DFT results

Compound & Space group & Case & Functional & Remark & Dissolution energy of Sc with elemental bulk Sc and Si as reference states [eV] \\
\hline
CoSi2 & Fm-3m & Sc on the Si site (ScSi) & RPBE on r2SCAN geometries & not checked against measurements & 0.49 \\